{"formula": "hexagonal La2O3", "sg": "P-3m1", "case": "Ti on La's site, net spin 0 μB at charge +1 and 1 μB at charge 0", "xc": "HSE06", "remark": "the host also self-traps holes; from an extrapolated curve; such barriers missed their lab check, and real ones can be far lower", "Marcus capture barrier (hole capture at charge 0) [eV]": 1.18}